DFT results

- tetragonal double perovskite CaO₆Sr₂W (110): r2SCAN+rVV10 (remark: from the mean of two faces 0.9 eV apart; about 1.2 eV more on a face of like energy; the crystal distorts in a learned potential) semilocal electron affinity 2.14 eV, semilocal ionisation energy 5.64 eV